Computed values

Crystal	Space group	Theory	Calculated VBM–CBM gap [eV]
ordered Sr0.25Ca0.75Te	Cmmm	DFT-HSE06	2.3
BiHgSbS4	C2/m	DFT-HSE06	1.7
KAgCl2	P2_1/c	DFT-HSE06	3.6
BaSb2P	C2/m	DFT-HSE06	0.3
Ba6Bi2PS	P21/c	DFT-HSE06	0.0
Rb2Po5	C2/m	r2SCAN+rVV10	0.0
MgInBi	F-43m	DFT-HSE06	0.1
Ca6GaAl2	Immm	DFT-r2SCAN	0.0
KAu(SeO4)2	C2/m	DFT-HSE06	3.2
Rb2Ca2NpO6	C2/m	r2SCAN+U	3.1
CaV3O8	C2/m	DFT-HSE06	2.4
Ca3C3Se	P1	DFT-r2SCAN	1.0
ScNiAl4	Cmcm	DFT-r2SCAN	0.0
Cs3Sn2I2Br5	I4/mmm	DFT-HSE06	1.3
YInSn	P3m1	DFT-r2SCAN	0.0
AgSnCl6	C2/m	DFT-HSE06	1.6